Task: estimate the PBEsol + Landauer transport result for Ti at the Σ9 symmetric tilt GB in bcc W with boundary plane (114) and tilt axis [1-10] (taking the place of tungsten atoms, 2.35 solute atoms per square nanometre) (remark: the same calculation in r2SCAN missed its lab check on pure metals' clean boundaries; may not be converged).
Answer: impurity-induced excess boundary resistance (resistance × area) -0.040 fΩ m², RA product 1.19 fΩ m², average reflection probability R 53.0 % and specific Landauer conductance (per unit area) 0.4469 ×10¹⁵ S/m²